First-principles data

crystal, symmetry, functional, lowest zone-center optical phonon frequency (negative if imaginary) [cm⁻¹]
trigonal Mg3CdZn2Se6, P3m1, PET-OMat-S (machine-learned potential), 25.45